Computed values

Formula & System & Theory & Remark & Result \\
\hline
silicon (110) passivated with hydrogen except at the sites involved & reaction F* + H* → HF(g) (recombinative desorption) at two bonded surface atoms (Si-F and Ge-H), 1.25 nm² cell & RPBE//r²SCAN+rVV10 & r2SCAN+rVV10 missed its lab check on barriers & activation barrier 2.61 eV; reverse barrier (from the adsorbed products) 0.33 eV; overall barrier (largest rise from any state to a later one, desorption included) 2.61 eV \\
a-Si₃N₄ surface at coverages of 4.3 nm⁻² for NH₂ and 4.3 nm⁻² for NH & etch step (*N)2(*NH)Si(NH2) + HF(g) → (*N)2(*NH)SiF + NH3(g) (HF replacing NH2), at the Si that starts bonded to N at 1.71, N at 1.71, N at 1.81 and N at 1.85 Å, whose 1.71 Å bond breaks, 1.16 nm² cell & HSE06-D3(BJ)//r²SCAN+rVV10 & r2SCAN+rVV10 missed its lab check on barriers; its edge-sharing tetrahedra may be unusually reactive; one patch of a glass that a learned potential made; one site of one small amorphous model; other bonds change too; the surface is metastable, as it has a lower form & activation barrier (from an intermediate) 0.95 eV; transition-state energy (relative to the separated reactants) 0.22 eV; reverse barrier (from an intermediate) 1.88 eV; overall barrier (largest rise from any state to a later one, desorption included) 0.95 eV \\
α-cristobalite SiO2(101) with 4.9 single silanols per nm² & reaction O-Sn(NMe2)3* + OH → O-Sn(NMe2)2(OH)* + NMe2 (ligand's substitution by a radical; following O-H* + Sn(NMe2)4 → O-Sn(NMe2)3* + HNMe2; the grafted Sn is bonded to one O of the surface), 1.63 nm² cell & r²SCAN+rVV10 & not checked against measurements; an electron probably moves on adsorption; the saddle may be that of another motion; the surface has already gained unpaired spins & activation barrier (from the adsorbed state) 0.34 eV; overall barrier (largest rise from any state to a later one, desorption included) 0.87 eV \\
amorphous SrTiO3 & reaction Ti-O + H2O → Ti-OH + H-O of one molecule with one Ti-O bond, at one 1.78 Å bond picked as typical, with the attacked Ti bonded to 4 O, and the leaving O to 1 Ti and 3 Sr at angles of 99°, 108° and 133° to the bond & PBE0-D3(BJ) on r²SCAN+rVV10 geometries & barely checked against measurements; a learned potential made the glass; other bonds change too; probably about 0.2 eV too low, to judge by coupled cluster on molecules; the search is unsure in glasses with a metal; includes the molecule's move from another atom, where it may react more easily; the attacked bond doesn't fully break & activation barrier (from the molecule's lowest state beside the bond) 1.19 eV \\
(001)-(2×1) surface of Si, clean away from the reaction site & reaction AsH2* → AsH* + H* (decomposition of an adsorbed fragment; the group's H moves to a surface Si atom that is bonded to its site, and its As atom bonds to a surface Si atom that is bonded to its site) at neighbouring atoms of two dimers in one row (Si-AsH2 and Si-H), 2.36 nm² cell & r²SCAN+rVV10 & this method missed its lab check on barriers; a state with two lone dangling bonds may have a lower, spin-polarized form; the reference surface isn't in its lowest form & activation barrier 0.47 eV; reverse barrier 0.91 eV \\
stepped 4H-SiC(0001) surface with bilayer steps, H-terminated except at the reaction site & reaction SiH3* + H* → SiH2* + H2(g) (elimination from an adsorbed fragment; the group's H leaves with the other site's H, and its Si atom bonds to that site) at an atom of a step's edge and the lower terrace's nearest (C-SiH3 and Si-H), 2.62 nm² cell & rev-vdW-DF2//r²SCAN+rVV10 & not checked against measurements; a lower path may exist & activation barrier (from the start of the path) 2.73 eV; reverse barrier (from the adsorbed products) 2.16 eV \\
amorphous SiBCN with 8% H (modelled as Si28B24N54C8H10) & reaction B-C + H2O → B-OH + H-C of one molecule with one B-C bond, at the bond with the lowest transition state found & r²SCAN+rVV10 & barely checked against measurements; the glass is a bond-switching model; this glass's gap and easiest reactions may be those of defects; probably about 0.2 eV too low, to judge by coupled cluster on molecules; the molecule may have easier ways to react & activation barrier (from the molecule's lowest state beside the bond) 0.99 eV \\
otherwise clean Si(001)-2×1, with one P atom just under the site & reaction GeH3* → GeH2* + H* (decomposition of an adsorbed fragment; the group's H moves to a surface Si atom that is three or more bonds from its site, and its Ge atom bonds to a surface Si atom that is two bonds from its site) at the two atoms of one dimer (Si-GeH3 and Si-H), 2.36 nm² cell & rev-vdW-DF2//r²SCAN+rVV10 & r2SCAN+rVV10 missed its lab check on barriers; a bare dimer is flat rather than buckled in some state; its electronic state is in doubt & activation barrier 0.74 eV; reverse barrier 1.62 eV \\
amorphous Al2O3 with 7.2 OH per nm² & reaction [C6H5N]H* + Mo(NtBu)2(NMe2)2 → [C6H5N]Mo(NtBu)2(NMe2)* + HNMe2 (Mo(NtBu)2(NMe2)2 = bis(tert-butylimido)bis(dimethylamido)molybdenum) at a full inhibitor layer of aniline (bound by aniline + OH* → C6H6N* + H2O; 4.5 per nm²), less one molecule per cell,, 1.11 nm² cell & r²SCAN+rVV10 & not checked against measurements; crowded by its periodic images; one patch of a glass that a learned potential made; the slab has a lower form & activation barrier (from the adsorbed state) 2.64 eV \\
AlN(0001), with three F for every four top Al atoms & etch step *AlF + *N + HF(g) + H2O(g) → *AlF-F + *N-H + H2O(g) (HF splitting its H-F bond over AlF and N, with H2O as the proton's relay), at a site with one N that starts bonded to Al at 1.91, Al at 1.93, Al at 1.94 and Al at 1.95 Å, 1.00 nm² cell & rev-vdW-DF2//r²SCAN+rVV10 & not checked against measurements; a higher saddle may lie on the way; a lower path may exist; other bonds change too; the polar slab has an unscreened field; the saddle covers only a later part of the step & activation barrier (from the adsorbed state) 2.49 eV; transition-state energy (relative to the separated reactants) -0.89 eV \\
hydroxylated monoclinic HfO₂(1̄11) with 2.3×10¹⁴ cm⁻² terminal and 2.3×10¹⁴ cm⁻² bridging OH groups & reaction O-HfI3* + H2O → O-HfI2(OH)* + HI (co-reactant's ligand exchange; following O-H* + HfI4 → O-HfI3* + HI; the grafted Hf is bonded to two O and one OH of the surface), 1.31 nm² cell & ωB97M-V//r²SCAN+rVV10 & r2SCAN+rVV10 missed its lab check on barriers; the barrier may be largely the molecule's release from another site & activation barrier (from the adsorbed state) 1.45 eV; transition-state energy (relative to the separated reactants) -0.23 eV; reverse barrier (from an intermediate) 0.26 eV; overall barrier (largest rise from any state to a later one, desorption included) 1.87 eV \\
Ge(100)-(2×1):H with one H per dimer atom & reaction Ge-H* + PCl3 → Ge-Cl* + PHCl2, 1.28 nm² cell & rev-vdW-DF2//r²SCAN+rVV10 & r2SCAN+rVV10 missed its lab check on barriers & activation barrier (from the adsorbed state) 0.98 eV; transition-state energy (relative to the separated reactants) 0.70 eV \\